adsorption system AlH2(N(CH3)2) on molybdenum (110) by rev-vdW-DF2 → d(Al_ads–Mo_surf), shortest 2.57 Å, d(N_ads–Mo_surf), shortest 2.39 Å, d(H_ads–Mo_surf), shortest 1.85 Å, Al-N bond length of the adsorbed species 1.90 Å, C-N bond length of the adsorbed species 1.47 Å, Al-H bond length of the adsorbed species 1.79 Å